{"compound": "0.5 ML O(3-fold hollow)/Mo(110)-(2×1)", "system": "surface Mo atom (bonded to O and 10 Mo, and to I of the adsorbate; 1.1 Å below the adsorbate-free surface's top heavy atom) beside intact adsorbed EtI, coverage = 0.89/nm2", "method": "r2SCAN ΔSCF on r2SCAN+rVV10 geometries", "remark": "its lab check passed, but had no case like this", "binding energy of the Mo 3d5/2 photoemission line (zero at the Fermi level, calibrated using one measured line) [eV]": 228.10, "Mo 3d5/2 binding energy shift relative to the substrate peak [eV]": 0.20, "initial-state part of BE(Mo 3d5/2) − BE(substrate Mo 3d5/2) [eV]": 0.35, "ΔBE_final(Mo 3d5/2) vs. substrate peak [eV]": -0.15}
{"compound": "gas-phase dissociative electron attachment e⁻ + GaMe3(NH3) → GaMe2(NH3)⁻ (as loosely held pieces) + CH3", "method": "PBE0-D3(BJ)//ωB97X-D3(BJ)", "remark": "not checked against measurements", "Eth (thermochemical, 0 K) [eV]": 2.67}
{"compound": "TiCl₄ adsorbed at the a-HfO₂ surface with an F density of 6.7 per nm²", "system": "molecular adsorbate, areal density 0.84 nm⁻²", "method": "RPBE-D3//r2SCAN+rVV10", "remark": "not checked against measurements; one small patch, and a learned potential made the glass; the surface is metastable, as it has a lower form; a bond of the surface opens", "E_ads (negative for stable adsorption) [eV]": -0.66}
{"compound": "methylated amorphous SiO2 (a model of SiOCH), with 2.8 Si-CH3 and 1.4 OH per nm²", "system": "reaction O-H* + HfCl4 → O-HfCl3* + HCl at a full inhibitor layer of (dimethylamino)trimethylsilane (bound by SiMe3(NMe2) + H* → SiC3H9* + C2H7N; 0.7 per nm²), 1.45 nm² cell", "method": "r2SCAN+rVV10", "remark": "not checked against measurements; one patch of a glass that a learned potential made; the slab may have a lower form", "TS energy relative to separated reactants [eV]": 0.23, "transition-state energy relative to the adsorbed state [eV]": 0.68, "increase in TS energy caused by the inhibitor, relative to the uninhibited surface, each at its best site [eV]": 0.52, "E(adsorbed products) − E(separated reactants) [eV]": -0.02, "overall reaction energy, separated reactants to separated products [eV]": 0.33}
{"compound": "reaction CH₃* + O* → CH₂* + OH* on the Ir(211) surface", "method": "harmonic transition-state theory on r2SCAN+rVV10//rev-vdW-DF2", "remark": "the same calculation in rev-vdW-DF2 missed its lab check on barriers", "log10 of the forward rate constant in s⁻¹ at 200 °C, per site at unit coverages": -2.3, "log10 of the forward rate constant in s⁻¹ at 300 °C, per site at unit coverages": 0.4, "log10 of the forward rate constant in s⁻¹ at 400 °C, per site at unit coverages": 2.4, "log10(k_rev/s⁻¹) at 300 °C, per site at unit coverages": -0.8}
{"compound": "gas-phase reaction HfPh(NMe2)3 → Hf(NMe2)3 + Ph", "method": "ωB97M-V//PBE0-D3(BJ)", "remark": "not checked against measurements", "BDE_298 [kJ/mol]": 388.7, "free energy change ΔG for the reaction at 298 K, 1 bar [kJ/mol]": 336, "free energy change ΔG for the reaction at 500 K, 1 bar [kJ/mol]": 298, "free energy change ΔG for the reaction at 700 K, 1 bar [kJ/mol]": 260}
{"compound": "reaction Ti(N(CH3)2)(NH2)* → Ti(N(CH3)2)(NH)* + H* on N/Ti-terminated TiN(100)", "method": "r2SCAN+rVV10//rev-vdW-DF2", "remark": "the same calculation in rev-vdW-DF2 missed its lab check; the barrier may be too low, as DFT didn't follow the whole path", "Ea from the adsorbed reactant [eV]": 0.86}
{"compound": "hydroxyl-covered monoclinic ZrO₂(1̄11) with a bridging OH density of 4.5 × 10¹⁴ cm⁻²", "system": "surface Zr atom (bonded to 7 O; 1.5 Å below the adsorbate-free surface's top heavy atom) beside reacted benzotriazole (split into C6H4N3 (on Zr) and H (on O)), coverage = 0.75/nm2", "method": "HSE06 ΔSCF on r2SCAN+rVV10 geometries", "remark": "its lab check passed, but had no case like this; other products may be lower; less sure for a transition metal in a compound", "Zr 3d5/2 binding energy shift relative to the substrate peak [eV]": -0.24}
{"compound": "an isolated pair of neutral He and Lu atoms", "system": "lowest electronic state found, classical scattering by the repulsive part of the potential, by centre-of-mass energy", "method": "scalar-relativistic PBE0", "remark": "not checked against measurements", "cross section for momentum transfer at an energy of 100 eV [Å²]": 1.72, "cross section for momentum transfer at an energy of 300 eV [Å²]": 0.880, "cross section for momentum transfer at an energy of 1000 eV [Å²]": 0.377, "cross section for momentum transfer at an energy of 3000 eV [Å²]": 0.153}
{"compound": "low-density a-InGaZnO₄ (ρ = 5.53 g/cm³)", "system": "O atom (bonded to 1 Ga and 2 Zn at 1.83 to 1.90 Å), sample 4, generated by quenching, no defect introduced", "method": "LAK on r2SCAN geometries", "remark": "such values missed their lab check; a learned potential made the glass", "nuclear quadrupole coupling constant C_Q of ¹⁷O [MHz]": 5.00}
{"compound": "polar Pca2₁ phase of Hf₀.₅Zr₀.₅O₂ with 6.25 cat.% Al and compensating vacancies on 1.56% of O sites", "system": "coherent with the (111) plane of the polar phase at +3% biaxial strain, in its own most stable orientation, one SQS supercell (Hf₁₅Zr₁₅Al₂O₆₃)", "method": "DFT (r2SCAN)", "remark": "not checked against measurements; the best-oriented polar phase is strongly distorted", "energy relative to the monoclinic film [meV per formula unit]": 40.7}
{"compound": "the aqueous oxidation of the Si-Si bond of SiH2-SiH2 in the ring SiH2(SiH2)3 (a cluster model of amorphous silicon) by HO2⁻", "system": "3 further explicit waters, etchant at 1 mol/L, multistep oxidation", "method": "LC-ωPBE-D3(BJ)/SMD//B3LYP-D4", "remark": "this method missed its lab check; the change with temperature is unreliable", "decadic logarithm of the Eyring–Polanyi rate per bond in s⁻¹ at 80 °C with etchant at 1 mol dm⁻³": 3.2}